Calculated properties

1. monoclinic Ca2CuWO6 (C2/m): r2SCAN (remark: doubtful) hole mass (harmonic mean over directions) 0.925 m_e
2. triclinic C13H12Cl2N2OZn (P-1), at a pressure of 2 GPa: MS0 (remark: doubtful) hole mass (harmonic mean over directions) 5.464 m_e
3. monoclinic Zn4Sn2S3Se3 (Cm): BLYP (remark: doubtful) hole mass (harmonic mean over directions) 1.433 m_e
4. hexagonal Hf2N2Se (P6_3/mmc), under biaxial strain of +0.8% in the (0001) plane: mBJ hole mass (harmonic mean over directions) 0.475 m_e
5. monoclinic SrCu2Se2 (C2/c): PBEsol (remark: doubtful) hole mass (harmonic mean over directions) 0.409 m_e
6. monoclinic lanthanum orthoniobate, +0.75% shear deformation between [100] and [010]: r2SCAN (remark: doubtful) hole mass (harmonic mean over directions) 1.850 m_e
7. CaGeSeO6 (P312): HSE06 (remark: doubtful) hole mass (harmonic mean over directions) 5.094 m_e
8. triclinic Zn2HgS3 (P1): EV93 hole mass (harmonic mean over directions) 0.623 m_e